DFT results

Compound, Space group, System, Method, Remark, Result
TbIrSi₃, I4mm, -, SevenNet-0 (machine-learned potential), -, cell volume per atom 17.3 Å³/atom
Hf3Zr2TaN6, P3m1, "S substituting for N (site 5 of 6), 1 in 24", PBEsol, -, electronic density of states near the Fermi level (within about 0.4 eV) 0.283 states/eV per atom
AmI2, P21/c, "(001) surface, 11.4 Å film", HISS, -, electron affinity 2.19 eV
ZrPdSb, Pnma, "neutral Zr on the Pd site, 24-atom cell", HSE06, -, electronic density of states near the Fermi level (within about 0.4 eV) 0.430 states/eV per atom
MnRu₂RhGa₂, C2/m, -, HSE12s, not the ground state, electronic density of states near the Fermi level (within about 0.4 eV) 0.333 states/eV per atom; degree of spin polarisation around EF 28.11 %; largest single-site spin moment (m_max) 4.250 μ_B
CsRb₃Au₄O₄, Imm2, -, HSE06, -, computed E_gap 2.65 eV
Ba2Cd, I4/mmm, "(110) surface, 11.9 Å film", HISS, -, electronic density of states near the Fermi level (within about 0.2 eV) 0.926 states/eV per atom
Ca₂HfIr₃, P6₃/mmc, "neutral Hf-site vacancy, 36-atom cell", TM, -, electronic density of states near the Fermi level (within about 0.4 eV) 0.678 states/eV per atom
calcite-type scandium borate, -, -, PBEsol, -, computed E_gap 4.27 eV
spinel manganese ferrite, -, "Ru substitutional on Fe, 1 in 8", SCAN+rVV10, doubtful: it includes the strain energy of another functional's geometry, substitution energy E_sub 1.03 eV
TiTa5Al2C4, P3m1, -, HSE06, -, electronic density of states near the Fermi level (within about 0.4 eV) 0.213 states/eV per atom
KGaCr₂O₈, C2/m, -, HISS, -, computed largest spacing between adjacent energy levels near the Fermi level 4.357 eV; computed gap between the highest occupied and lowest unoccupied levels 4.357 eV
Pb7S5SeTe, Cm, -, HSE06, -, computed largest spacing between adjacent energy levels near the Fermi level 0.846 eV; computed gap between the highest occupied and lowest unoccupied levels 0.846 eV
TaMoN, P4/nmm, "Na substitutional on Mo, 1 in 8", HSE06, -, electronic density of states near the Fermi level (within about 0.4 eV) 0.238 states/eV per atom
Hf₂TaRu(110) slab, P4/mmm, 6.8 Å film, r2SCAN, -, average nearest-neighbor distance 2.747 angstrom; film thickness measured between the outermost atomic centers 4.572 angstrom; minimum interatomic distance 2.649 angstrom
Na₂Li₂V₄Se₅S₃, Cm, -, r2SCAN, -, mh* (harmonic average over directions) 1.189 m₀; formation energy referenced to the P3̄m1 phases of NaLiV₂S₄ and NaLiV₂Se₄ 12.69 meV atom⁻¹